{"formula": "Li10Ni27Sn3O40", "sg": "P1", "xc": "r2SCAN+U", "density [g/cm³]": 6.00, "energy above competing phases [meV/atom]": 30}
{"formula": "MgFe2CrO6", "sg": "Pna21", "xc": "r2SCAN", "density [g/cm³]": 4.60, "energy above competing phases [meV/atom]": 85, "cohesive energy [eV/atom]": 5.19}
{"formula": "Gd₂MgTe₄", "sg": "Imma", "xc": "r2SCAN", "density [g/cm³]": 6.11, "energy above competing phases [meV/atom]": 61, "cohesive energy [eV/atom]": 4.12}
{"formula": "AuCrF₆", "sg": "P1̄", "xc": "r2SCAN+U", "density [g/cm³]": 5.72, "energy above competing phases [meV/atom]": 93}
{"formula": "RbF·2H₂O", "sg": "I4/mcm", "xc": "r2SCAN+rVV10", "density [g/cm³]": 2.79, "energy above competing phases [meV/atom]": 12, "cohesive energy [eV/atom]": 3.63}
{"formula": "Li₂RhPb", "sg": "P4/nmm", "xc": "r2SCAN", "density [g/cm³]": 8.08, "energy above competing phases [meV/atom]": -9, "cohesive energy [eV/atom]": 3.19, "states at Fermi level [per eV per atom]": 0.45}
{"formula": "IF₃", "sg": "Pnma", "xc": "r2SCAN+D4", "density [g/cm³]": 4.54, "energy above competing phases [meV/atom]": 105}
{"formula": "YAgPb", "sg": "P-62m", "xc": "r2SCAN", "density [g/cm³]": 9.09, "energy above competing phases [meV/atom]": 20, "cohesive energy [eV/atom]": 3.77, "states at Fermi level [per eV per atom]": 0.13}
{"formula": "CrTi₂O₅", "sg": "P2/m", "xc": "r2SCAN+U", "density [g/cm³]": 4.41, "energy above competing phases [meV/atom]": 56}
{"formula": "Zr₂RuPtBi₂", "sg": "I4̄2d", "xc": "r2SCAN", "density [g/cm³]": 11.08, "energy above competing phases [meV/atom]": -84, "cohesive energy [eV/atom]": 5.38}
{"formula": "Na₃Mn₂AuO₆", "sg": "C2/m", "xc": "r2SCAN+U+rVV10", "density [g/cm³]": 5.60}
{"formula": "PaOs₄B₄", "sg": "P4₂/n", "xc": "PBEsol", "density [g/cm³]": 15.42, "states at Fermi level [per eV per atom]": 0.49}
{"formula": "LuNi₂Bi", "sg": "Fm3̄m", "xc": "r2SCAN", "density [g/cm³]": 12.26, "cohesive energy [eV/atom]": 4.22, "states at Fermi level [per eV per atom]": 0.43}
{"formula": "double perovskite La₂MnFeO₆", "sg": "P2₁/c", "xc": "r2SCAN+U", "density [g/cm³]": 6.56, "energy above competing phases [meV/atom]": 18}
{"formula": "RbMgSb", "sg": "P4/nmm", "xc": "r2SCAN", "density [g/cm³]": 3.75, "energy above competing phases [meV/atom]": -114, "cohesive energy [eV/atom]": 2.41}
{"formula": "AlPO₄", "sg": "C2", "experimental value": "AlPO4 (berlinite, P3121): density 2.58 g/cm³", "xc": "r2SCAN", "density [g/cm³]": 1.95, "cohesive energy [eV/atom]": 5.90}
{"formula": "LiLuIn", "sg": "P6̄2m", "xc": "r2SCAN", "density [g/cm³]": 7.29, "energy above competing phases [meV/atom]": 14, "cohesive energy [eV/atom]": 3.15, "states at Fermi level [per eV per atom]": 0.69}
{"formula": "NaTl₄Te₂I", "sg": "I4/mcm", "xc": "r2SCAN+rVV10", "density [g/cm³]": 7.77, "energy above competing phases [meV/atom]": 5, "cohesive energy [eV/atom]": 2.75}
{"formula": "TbAuGe", "sg": "P6₃mc", "xc": "PBE", "density [g/cm³]": 11.10, "energy above competing phases [meV/atom]": -79, "states at Fermi level [per eV per atom]": 0.15}
{"formula": "K₂CuPdCl₆", "sg": "P2₁/m", "xc": "r2SCAN+rVV10", "density [g/cm³]": 2.58, "cohesive energy [eV/atom]": 3.19}
{"formula": "NaNiRuO₄", "sg": "Imma", "xc": "r2SCAN+U", "density [g/cm³]": 4.97, "energy above competing phases [meV/atom]": 61, "states at Fermi level [per eV per atom]": 0.02}
{"formula": "NaCuTe", "sg": "P4/nmm", "xc": "r2SCAN+rVV10", "density [g/cm³]": 5.37, "energy above competing phases [meV/atom]": 30, "cohesive energy [eV/atom]": 3.16}
{"formula": "MgCr2O4", "sg": "Cmcm", "experimental value": "MgCr2O4 (magnesiochromite (spinel), Fd-3m): density 4.39 g/cm³", "xc": "r2SCAN+U", "density [g/cm³]": 4.87, "energy above competing phases [meV/atom]": 95}
{"formula": "LiMnF₄", "sg": "P2₁2₁2", "xc": "r2SCAN+U", "density [g/cm³]": 3.57}